oxygen vacancy in amorphous indium–zinc oxide (In:Zn atomic ratio 2:1), N = 168 atoms, sample 4
functional: r²SCAN + transition-state theory
remark: a learned potential made the glass; not checked against measurements
effective activation energy of defect diffusion, charge state +2, 100 to 400 °C: 1.17 eV
lg(D0 / cm² s⁻¹), charge state +2, Arrhenius fit over 100–400 °C: -1.0

oxygen vacancy in amorphous indium–zinc oxide (In:Zn atomic ratio 5:1), average over samples
functional: HSE06 + transition-state theory with r²SCAN prefactors
remark: a learned potential made the glass; not checked against measurements
effective activation energy of defect diffusion, charge state +2, 100 to 400 °C: 1.15 eV

an O vacancy in amorphous In-Ga oxide (In:Ga = 3:1), 180-atom sample no. 2
functional: HISS + transition-state theory with r²SCAN prefactors
remark: a learned potential made the glass; not checked against measurements; the highest saddle's energy is only estimated
effective activation energy of defect diffusion, charge state +2, 100 to 400 °C: 2.07 eV
lg(D0 / cm² s⁻¹), charge state +2, Arrhenius fit over 100–400 °C: 0.1

an O vacancy in amorphous Ga-Zn oxide (Ga:Zn = 1:1), 162-atom sample no. 2
functional: DD-PBE0 + transition-state theory with r²SCAN prefactors
remark: a learned potential made the glass; not checked against measurements; corrected for the glass's own relaxation
effective activation energy of defect diffusion, charge state +2, 100 to 400 °C: 1.84 eV
lg(D0 / cm² s⁻¹), charge state +2, Arrhenius fit over 100–400 °C: -2.0

interstitial H in amorphous In-Ga-Zn-O with an In:Ga:Zn atomic ratio of 4:2:3, N = 168 atoms, sample 5
functional: DD-PBE0 + transition-state theory with r²SCAN prefactors
remark: a learned potential made the glass; the activation energy is too high, to judge by measurements
effective activation energy of defect diffusion, charge state +1, 100 to 400 °C: 1.50 eV
lg(D0 / cm² s⁻¹), charge state +1, Arrhenius fit over 100–400 °C: 0.0

oxygen vacancy in amorphous indium–zinc oxide (In:Zn atomic ratio 1:3), N = 153 atoms, sample 7
functional: DD-PBE0 + transition-state theory with r²SCAN prefactors
remark: a learned potential made the glass; not checked against measurements; corrected for the glass's own relaxation
effective activation energy of defect diffusion, charge state +2, 100 to 400 °C: 1.23 eV
lg(D0 / cm² s⁻¹), charge state +2, Arrhenius fit over 100–400 °C: -1.9

oxygen vacancy in amorphous gallium–zinc oxide (Ga:Zn atomic ratio 1:5), average over samples
functional: r²SCAN + transition-state theory
remark: a learned potential made the glass; not checked against measurements
effective activation energy of defect diffusion, charge state +2, 100 to 400 °C: 1.44 eV

interstitial H in amorphous In-Ga-Zn oxide (In:Ga:Zn = 2:3:1), 174-atom sample no. 1
functional: HSE06 (relaxed in HSE06) + transition-state theory with r²SCAN prefactors
remark: a learned potential made the glass; the activation energy is too high, to judge by measurements
effective activation energy of defect diffusion, charge state +1, 100 to 400 °C: 1.27 eV
lg(D0 / cm² s⁻¹), charge state +1, Arrhenius fit over 100–400 °C: -0.9

oxygen vacancy (V_O) in amorphous indium gallium zinc oxide with In:Ga:Zn = 3:1:1, N = 168 atoms, sample 8
functional: r²SCAN + transition-state theory
remark: a learned potential made the glass; not checked against measurements
effective activation energy of defect diffusion, charge state +2, 100 to 400 °C: 1.34 eV
lg(D0 / cm² s⁻¹), charge state +2, Arrhenius fit over 100–400 °C: -2.4

oxygen vacancy in amorphous gallium–zinc oxide (Ga:Zn atomic ratio 5:1), N = 174 atoms, sample 1
functional: HSE06 + transition-state theory with r²SCAN prefactors
remark: a learned potential made the glass; not checked against measurements; corrected for the glass's own relaxation; a lower path may be missing
effective activation energy of defect diffusion, charge state +2, 100 to 400 °C: 1.93 eV
lg(D0 / cm² s⁻¹), charge state +2, Arrhenius fit over 100–400 °C: -1.6

interstitial H in amorphous In-Ga-Zn-O with an In:Ga:Zn atomic ratio of 1:1:2, N = 162 atoms, sample 8
functional: HSE06 + transition-state theory with r²SCAN prefactors
remark: a learned potential made the glass; the activation energy is too high, to judge by measurements
effective activation energy of defect diffusion, charge state +1, 100 to 400 °C: 1.05 eV
lg(D0 / cm² s⁻¹), charge state +1, Arrhenius fit over 100–400 °C: -2.1

an O vacancy in amorphous In-Ga-Zn oxide (In:Ga:Zn = 1:3:6), 154-atom sample no. 6
functional: DD-PBE0 + transition-state theory with r²SCAN prefactors
remark: a learned potential made the glass; not checked against measurements; corrected for the glass's own relaxation
effective activation energy of defect diffusion, charge state +2, 100 to 400 °C: 1.30 eV
lg(D0 / cm² s⁻¹), charge state +2, Arrhenius fit over 100–400 °C: -3.5

interstitial hydrogen in low-density amorphous InGaZnO4 (5.53 g/cm³), N = 168 atoms, sample 7
functional: HISS + transition-state theory with r²SCAN prefactors
remark: a learned potential made the glass; the activation energy is too high, to judge by measurements
effective activation energy of defect diffusion, charge state +1, 100 to 400 °C: 1.34 eV
lg(D0 / cm² s⁻¹), charge state +1, Arrhenius fit over 100–400 °C: -1.2

interstitial H in amorphous Ga-Zn oxide (Ga:Zn = 1:2), 156-atom sample no. 4
functional: HSE06 (relaxed in HSE06) + transition-state theory with r²SCAN prefactors
remark: a learned potential made the glass; the activation energy is too high, to judge by measurements
effective activation energy of defect diffusion, charge state +1, 100 to 400 °C: 1.31 eV
lg(D0 / cm² s⁻¹), charge state +1, Arrhenius fit over 100–400 °C: -1.3

interstitial H in amorphous In-Ga-Zn-O with an In:Ga:Zn atomic ratio of 10:1:1, N = 177 atoms, sample 5
functional: DD-PBE0 + transition-state theory with r²SCAN prefactors
remark: a learned potential made the glass; the activation energy is too high, to judge by measurements
effective activation energy of defect diffusion, charge state +1, 100 to 400 °C: 1.33 eV
lg(D0 / cm² s⁻¹), charge state +1, Arrhenius fit over 100–400 °C: -1.2

O vacancy in a-Ga2O3, N = 180 atoms, sample 3
functional: HISS + transition-state theory with r²SCAN prefactors
remark: a learned potential made the glass; not checked against measurements
effective activation energy of defect diffusion, charge state +2, 100 to 400 °C: 1.76 eV
lg(D0 / cm² s⁻¹), charge state +2, Arrhenius fit over 100–400 °C: -2.0

hydrogen interstitial defect in a-In-Ga-O, In/Ga = 2/1, N = 180 atoms, sample 4
functional: DD-PBE0 + transition-state theory with r²SCAN prefactors
remark: a learned potential made the glass; the activation energy is too high, to judge by measurements
effective activation energy of defect diffusion, charge state +1, 100 to 400 °C: 1.20 eV
lg(D0 / cm² s⁻¹), charge state +1, Arrhenius fit over 100–400 °C: -1.9

oxygen vacancy (V_O) in amorphous indium gallium zinc oxide with In:Ga:Zn = 1:2:1, N = 171 atoms, sample 5
functional: DD-PBE0 + transition-state theory with r²SCAN prefactors
remark: a learned potential made the glass; not checked against measurements; corrected for the glass's own relaxation
effective activation energy of defect diffusion, charge state +2, 100 to 400 °C: 1.65 eV
lg(D0 / cm² s⁻¹), charge state +2, Arrhenius fit over 100–400 °C: -0.9

an O vacancy in amorphous In-Zn oxide (In:Zn = 1:5), 150-atom sample no. 4
functional: r²SCAN + transition-state theory
remark: a learned potential made the glass; not checked against measurements; the highest saddle's energy is only estimated
effective activation energy of defect diffusion, charge state +2, 100 to 400 °C: 1.09 eV
lg(D0 / cm² s⁻¹), charge state +2, Arrhenius fit over 100–400 °C: -1.6

interstitial H in amorphous In-Ga-Zn-O with an In:Ga:Zn atomic ratio of 4:1:1, N = 174 atoms, sample 6
functional: HISS + transition-state theory with r²SCAN prefactors
remark: a learned potential made the glass; the activation energy is too high, to judge by measurements; the highest saddle's energy is only estimated
effective activation energy of defect diffusion, charge state +1, 100 to 400 °C: 1.97 eV
lg(D0 / cm² s⁻¹), charge state +1, Arrhenius fit over 100–400 °C: 0.1

interstitial H in amorphous In-Ga-Zn oxide (In:Ga:Zn = 2:1:1), 171-atom sample no. 6
functional: HSE06 + transition-state theory with r²SCAN prefactors
remark: a learned potential made the glass; the activation energy is too high, to judge by measurements
effective activation energy of defect diffusion, charge state +1, 100 to 400 °C: 1.19 eV
lg(D0 / cm² s⁻¹), charge state +1, Arrhenius fit over 100–400 °C: -1.4

an O vacancy in amorphous Ga-Zn oxide (Ga:Zn = 2:1), 168-atom sample no. 2
functional: HISS + transition-state theory with r²SCAN prefactors
remark: a learned potential made the glass; not checked against measurements
effective activation energy of defect diffusion, charge state +2, 100 to 400 °C: 2.03 eV
lg(D0 / cm² s⁻¹), charge state +2, Arrhenius fit over 100–400 °C: 0.3

oxygen vacancy (V_O) in amorphous indium gallium zinc oxide with In:Ga:Zn = 5:1:6, N = 162 atoms, sample 6
functional: HISS + transition-state theory with r²SCAN prefactors
remark: a learned potential made the glass; not checked against measurements
effective activation energy of defect diffusion, charge state +2, 100 to 400 °C: 1.02 eV
lg(D0 / cm² s⁻¹), charge state +2, Arrhenius fit over 100–400 °C: -0.7

interstitial H in amorphous In-Ga-Zn oxide (In:Ga:Zn = 2:1:3), 162-atom sample no. 5
functional: HSE06 + transition-state theory with r²SCAN prefactors
remark: a learned potential made the glass; the activation energy is too high, to judge by measurements
effective activation energy of defect diffusion, charge state +1, 100 to 400 °C: 1.51 eV
lg(D0 / cm² s⁻¹), charge state +1, Arrhenius fit over 100–400 °C: -1.0

oxygen vacancy in amorphous indium–gallium oxide (In:Ga atomic ratio 1:2), N = 180 atoms, sample 7
functional: HSE06 + transition-state theory with r²SCAN prefactors
remark: a learned potential made the glass; not checked against measurements
effective activation energy of defect diffusion, charge state +2, 100 to 400 °C: 1.96 eV
lg(D0 / cm² s⁻¹), charge state +2, Arrhenius fit over 100–400 °C: -1.1

interstitial H in amorphous In-Ga-Zn-O with an In:Ga:Zn atomic ratio of 1:3:2, N = 168 atoms, sample 2
functional: HSE06 (relaxed in HSE06) + transition-state theory with r²SCAN prefactors
remark: a learned potential made the glass; the activation energy is too high, to judge by measurements
effective activation energy of defect diffusion, charge state +1, 100 to 400 °C: 1.37 eV
lg(D0 / cm² s⁻¹), charge state +1, Arrhenius fit over 100–400 °C: -0.7

interstitial H in amorphous In-Ga-Zn oxide (In:Ga:Zn = 3:1:2), 168-atom sample no. 3
functional: HISS + transition-state theory with r²SCAN prefactors
remark: a learned potential made the glass; the activation energy is too high, to judge by measurements; corrected for the glass's own relaxation
effective activation energy of defect diffusion, charge state +1, 100 to 400 °C: 1.43 eV
lg(D0 / cm² s⁻¹), charge state +1, Arrhenius fit over 100–400 °C: -1.3

hydrogen interstitial defect in a-In-Zn-O, In/Zn = 1/2, N = 156 atoms, sample 4
functional: HSE06 (relaxed in HSE06) + transition-state theory with r²SCAN prefactors
remark: a learned potential made the glass; the activation energy is too high, to judge by measurements
effective activation energy of defect diffusion, charge state +1, 100 to 400 °C: 1.13 eV
lg(D0 / cm² s⁻¹), charge state +1, Arrhenius fit over 100–400 °C: -1.5

interstitial H in amorphous In-Ga-Zn oxide (In:Ga:Zn = 1:4:1), 174-atom sample no. 6
functional: HISS + transition-state theory with r²SCAN prefactors
remark: a learned potential made the glass; the activation energy is too high, to judge by measurements
effective activation energy of defect diffusion, charge state +1, 100 to 400 °C: 1.54 eV
lg(D0 / cm² s⁻¹), charge state +1, Arrhenius fit over 100–400 °C: -0.9

hydrogen interstitial defect in a-In-Zn-O, In/Zn = 1/1, N = 162 atoms, sample 3
functional: HSE06 (relaxed in HSE06) + transition-state theory with r²SCAN prefactors
remark: a learned potential made the glass; the activation energy is too high, to judge by measurements
effective activation energy of defect diffusion, charge state +1, 100 to 400 °C: 1.03 eV
lg(D0 / cm² s⁻¹), charge state +1, Arrhenius fit over 100–400 °C: -1.2

interstitial H in amorphous In-Ga-Zn-O with an In:Ga:Zn atomic ratio of 1:1:4, N = 156 atoms, sample 4
functional: r²SCAN + transition-state theory
remark: a learned potential made the glass; the activation energy is too high, to judge by measurements
effective activation energy of defect diffusion, charge state +1, 100 to 400 °C: 0.84 eV
lg(D0 / cm² s⁻¹), charge state +1, Arrhenius fit over 100–400 °C: -2.2

oxygen vacancy in amorphous indium–gallium oxide (In:Ga atomic ratio 1:1), N = 180 atoms, sample 6
functional: DD-PBE0 + transition-state theory with r²SCAN prefactors
remark: a learned potential made the glass; not checked against measurements
effective activation energy of defect diffusion, charge state +2, 100 to 400 °C: 1.50 eV
lg(D0 / cm² s⁻¹), charge state +2, Arrhenius fit over 100–400 °C: -0.1